First-principles data

optPBE-vdW predicts that LaYInGa(110) [P4mm, No. 99] (7.8 Å film) (remark: doubtful: it includes the strain energy of another functional's geometry) has a surface energy of 0.97 J/m2.
mBEEF predicts that Mg<sub>2</sub>Y [I4<sub>1</sub>/amd, No. 141] has a density of states within about 0.4 eV of the Fermi level of 0.836 states/eV per atom.